According to ωB97X-D3(BJ), the protonolysis reaction RuCl3I(g) + HI(g) → RuCl2I2(g) + HCl(g) (remark: a ground state's spin is unsure) has a R_Ru–Cl (reacting bond in reactant 1) of 2.16 Å, a Mayer's bond order for the reacting ruthenium-chlorine bond in the first-listed reactant of 1.09 and a q(Ru) (Hirshfeld, reactant 1) of 0.44 e.
According to ωB97X-D3(BJ), the gas-phase protolysis RuH2(PF3)4 + HCl → RuHCl(PF3)4 + H2 has a d(Ru–Cl) of the new bond in the first product of 2.41 Å, a Mayer bond order (MBO) of the newly formed Ru–Cl bond in the first product of 0.81, a Ru Hirshfeld charge (first product) of 0.01 e, a d(H–H) of the new bond in the second product of 0.76 Å and a Mayer bond index for the second product's new H-H bond of 1.00.
At the ωB97X-D3(BJ) level, the ligand-exchange pathway from RuH2Cl2 + SiH4 to RuH3Cl + SiH3Cl in the gas phase shows a R_Ru–Cl (reacting bond in reactant 1) of 2.19 Å, a Mayer's bond order for the reacting ruthenium-chlorine bond in the first-listed reactant of 1.07, a q(Ru) (Hirshfeld, reactant 1) of 0.44 e, a Si–H bond length (reacting bond, second reactant) of 1.48 Å, a Si–H Mayer bond order in the second reactant (reacting bond) of 0.96 and a Hirshfeld charge of the silicon atom in the second reactant of 0.29 e.
At the ωB97X-V level, the transition state for the gas-phase ligand-exchange reaction RuCl4 + Si2H6 → RuHCl3 + SiH3SiH2Cl (singlet pathway) shows a r(Ru–Cl) for the bond being broken of 2.25 Å, a Ru–Cl Mayer BO (bond being broken) of 0.82, a r(Si–H) for the bond being broken of 1.73 Å, a Si–H Mayer BO (bond being broken) of 0.34, an incipient Ru–H bond distance of 1.65 Å and a Mayer bond order of the forming Ru-H bond of 0.52.